First-principles data

According to MACE-MPA-0 (machine-learned potential), LuGdIn2 [No. 225] has a min. optical phonon freq. at Γ (imag. as negative) of 73.70 cm^-1.
According to DFT (PBEsol), ZrSi3O8 [No. 42] has a min. optical phonon freq. at Γ (imag. as negative) of -63.48 cm^-1, an average high-frequency dielectric constant of 2.177 and a long-wavelength refractive index n_∞ averaged over polarisation directions of 1.475.
According to vdW-DF2, CdI2-type MgI2 (biaxially strained by +1.2% in the (0001) plane) has a min. optical phonon freq. at Γ (imag. as negative) of 61.47 cm^-1.
At the PET-MAD-S 1.6 (machine-learned potential) level, PbZnSSe [P3m1] shows a min. optical phonon freq. at Γ (imag. as negative) of 12.54 cm^-1.
According to DFT (r2SCAN), BiIn2GaO6 [R3] has a min. optical phonon freq. at Γ (imag. as negative) of 107.3 cm^-1.
At the MACE-MPA-0 (machine-learned potential) level, HfWV2O8 [No. 47] shows a min. optical phonon freq. at Γ (imag. as negative) of -148.4 cm^-1.
According to PET-OMat-S (machine-learned potential), Pt3NiGeSi3 [No. 6] has a min. optical phonon freq. at Γ (imag. as negative) of 34.34 cm^-1.
At the DFT (PBEsol) level, HfCrN2 [P-6m2] shows a min. optical phonon freq. at Γ (imag. as negative) of 184.7 cm^-1.
At the DFT (PBEsol) level, rock salt ScN (biaxially strained by -3% in the (001) plane) shows a min. optical phonon freq. at Γ (imag. as negative) of 219.1 cm^-1.
At the MACE-MPA-0 (machine-learned potential) level, Y2InGaO6 [P-6m2] shows a min. optical phonon freq. at Γ (imag. as negative) of 42.39 cm^-1.
At the BLYP level, AuSb2 [Fm-3m] shows a min. optical phonon freq. at Γ (imag. as negative) of 62.49 cm^-1.
According to SevenNet-0 (machine-learned potential), GeBiSbTe4 [I-4m2] has a min. optical phonon freq. at Γ (imag. as negative) of -73.36 cm^-1.
At the PBE+D3(BJ) level, Bi2O2Se [No. 139] shows a min. optical phonon freq. at Γ (imag. as negative) of 42.93 cm^-1.
According to DFT (r2SCAN), Mg3PAs [No. 25] has a min. optical phonon freq. at Γ (imag. as negative) of 111.1 cm^-1.
At the SevenNet-l3i5 (machine-learned potential) level, gamma-TiCu [No. 129] shows a min. optical phonon freq. at Γ (imag. as negative) of 153.6 cm^-1.
At the DFT (PBE) level, Na3OI [Pm-3m] (+1.2% biaxial strain in the (001) plane) shows a min. optical phonon freq. at Γ (imag. as negative) of 91.31 cm^-1, an average high-frequency dielectric constant of 3.668 and a long-wavelength refractive index n_∞ averaged over polarisation directions of 1.915.
At the PBE+D3 level, InGaSb2 [No. 156] (+2% [11-20] uniaxial strain, lateral dimensions fixed) shows a min. optical phonon freq. at Γ (imag. as negative) of 59.97 cm^-1.
According to SevenNet-l3i5 (machine-learned potential), HfPtSi [No. 216] has a min. optical phonon freq. at Γ (imag. as negative) of 174.0 cm^-1.
At the DFT (r2SCAN) level, CePdSn [No. 216] shows a min. optical phonon freq. at Γ (imag. as negative) of 108.5 cm^-1.
At the DFT (PBEsol) level, orthorhombic RuB2 (-2.4% [100] uniaxial strain, lateral dimensions fixed) shows a min. optical phonon freq. at Γ (imag. as negative) of 145.1 cm^-1.
According to PET-OMAD-S (machine-learned potential), ScPb2PS6 [No. 225] has a min. optical phonon freq. at Γ (imag. as negative) of -155.0 cm^-1.
At the EAM (force field) level, WMoAl10 [No. 149] shows a min. optical phonon freq. at Γ (imag. as negative) of 46.42 cm^-1.
According to DFT (PBEsol), TiW [No. 221] (biaxially strained by +1% in the (001) plane) has a min. optical phonon freq. at Γ (imag. as negative) of 240.3 cm^-1.
According to PET-MAD-S 1.6 (machine-learned potential), WS3 [No. 221] has a min. optical phonon freq. at Γ (imag. as negative) of -54.06 cm^-1.